According to r²SCAN+rVV10, Sn17Te7S24Cl20 (P1) has a ΔHf of -0.68 eV per atom.
According to r²SCAN+rVV10, P2RhRu2SiTi3 (Amm2) has a ΔHf of -1.11 eV per atom.